First-principles data

ωB97M-V/SMD//B3LYP-D4 predicts that the first intermediate in the aqueous cleavage of the B-N bond of B(OH)2-NHSiH3 (a cluster model of SiBN) by F⁻ (3 further explicit waters, etchant at 1 mol/L, associative path; at this point: adduct) has a Wiberg bond index of the B–N bond to the leaving group of 0.81, a charge of the central B in Knizia's intrinsic atomic orbital scheme of 0.89 e, an IAO partial charge of the leaving nitrogen atom of -1.04 e and a Wiberg bond order (WBO) of the new boron–fluorine bond of 0.66. ωB97M-V/SMD//B3LYP-D4 predicts that the first intermediate in the aqueous cleavage of the B-N bond of B(OH)2-NHBH2 (a cluster model of boron nitride) by acid hydrolysis with H3O⁺ (3 further explicit waters, etchant at 1 mol/L, associative path; at this point: adduct) has a Wiberg bond index of the B–N bond to the leaving group of 0.83, a charge of the central B in Knizia's intrinsic atomic orbital scheme of 0.88 e and an IAO partial charge of the leaving nitrogen atom of -0.81 e. ωB97M-V/SMD//B3LYP-D4 gives the second transition state in the aqueous cleavage of the B-N bond of B(OH)2-NHSiH3 (a cluster model of SiBN) by OH⁻ (3 further explicit waters, etchant at 1 mol/L, associative path; at this point: H transfer) a Wiberg bond index of the B–N bond to the leaving group of 0.65, a charge of the central B in Knizia's intrinsic atomic orbital scheme of 0.84 e and an IAO partial charge of the leaving nitrogen atom of -0.95 e.